Compound  Case  Theory  Remark  ΔG of the reactant complex vs. separated reactants (25 °C) [kJ mol⁻¹]  Gibbs energy of the first intermediate relative to the separated reactants (with the bond whole after the oxidant has split, 25 °C) [kJ/mol]  Free energy at 25 °C of the second activated complex (2 hydrogen transfers) relative to the sum of the individual reactant free energies [kJ mol⁻¹]  Gibbs energy of the second intermediate relative to the separated reactants (with the bond whole after the oxidant has split, 25 °C) [kJ/mol]  Gibbs energy of the third intermediate relative to the separated reactants (adduct after the oxidant has split, 25 °C) [kJ/mol]  TS4 free energy referenced to the infinitely separated reactants (Ge–S bond rupture and H transfer, 25 °C) [kJ mol⁻¹]
H2O2-induced oxidation in water of the Ge–S linkage in a GeH2(OH)–SGeH3 cluster representing GeS2  3 extra explicit H2O, [etchant] = 1 M, multistep oxidation pathway  ωB97M-V/C-PCM//B3LYP-D4  this method missed its lab check  28.3  -57.9  -56.7  -98.3  -92.9  -76.6